| Compound | Symmetry | Case | Functional | Result |
|---|---|---|---|---|
| neodymium palladium germanide NdPd2Ge | Pnma | (201) surface | r²SCAN | γ_surf 1.2 J/m2 |
| intermetallic Li2InBi | Fm-3m | - | r2SCAN+rVV10 | bulk elastic modulus 35 GPa |
| hexagonal rubidium magnesium fluoride | - | - | r²SCAN | density 4.00 g/cc; energy above the convex hull of competing phases -13 meV atom⁻¹; atomization energy per atom 4.55 eV/atom |
| stannite-type CZTSe | - | (001) surface | r²SCAN | molecular H2O adsorption energy (DFT, r2SCAN) -0.39 eV |